Calculated properties

a free-standing (100) film of 6 cation layers cut from monoclinic (P21/c) ZrO2, with 2 H2O taken up on each face per 28 Å² cell by one-shot HSE06 on r²SCAN+rVV10 orbitals and geometries (remark: not checked against measurements; sensitive to the arrangement of H; the k-mesh can miss a band edge) => electron affinity from the bulk CBM, averaged over both surfaces 2.21 eV
slab model of the monoclinic Hf0.5Zr0.5O2 (100) surface (P21/c, free-standing, 3 cation layers), alternating Hf and Zr planes, bare surfaces by r²SCAN+rVV10 (remark: not checked against measurements; it may have no barrier to the lower form; only metastable; the k-mesh can miss a band edge) => electron affinity E_ea of the termination with the higher vacuum energy, using the bulk conduction band edge 3.72 eV, electron affinity measured from the bulk E_C to the lower of the two surface vacuum levels 2.56 eV
unsupported 7-cation-layer slab model of the rutile (P42/mnm) GeO2 (001) surface, without adsorbed species by one-shot HSE06 on r²SCAN+rVV10 orbitals and geometries (remark: not checked against measurements; the k-mesh can miss a band edge) => electron affinity from the bulk CBM, averaged over both surfaces 4.46 eV
a free-standing (-111) film of 5 cation layers cut from monoclinic (P21/c) HfO2, with 1 HF taken up on each face per 44 Å² cell by one-shot HSE06 on r²SCAN+rVV10 orbitals and geometries (remark: not checked against measurements; sensitive to the arrangement of H; the k-mesh can miss a band edge) => electron affinity E_ea of the termination with the higher vacuum energy, using the bulk conduction band edge 2.58 eV, electron affinity measured from the bulk E_C to the lower of the two surface vacuum levels 1.85 eV
unsupported 6-cation-layer slab model of the rutile (P42/mnm) TiO2 (101) surface, (2×1) surface cell of 50 Å², 7 H2O adsorbed per side by one-shot HSE06 on r²SCAN+rVV10 orbitals and geometries (remark: not checked against measurements; some molecules are loosely bound and turn easily; sensitive to the arrangement of H; one-shot gaps come out too wide in this compound; the k-mesh can miss a band edge) => electron affinity E_ea of the termination with the higher vacuum energy 3.65 eV, electron affinity of the surface with the lower vacuum level 3.53 eV, computed band gap (counting any surface states) 4.0 eV